{"formula": "NaLiFeO3", "sg": "Fdd2, #43", "xc": "r²SCAN+U", "density [g/cm³]": 3.83, "energy above competing phases [meV/atom]": 20}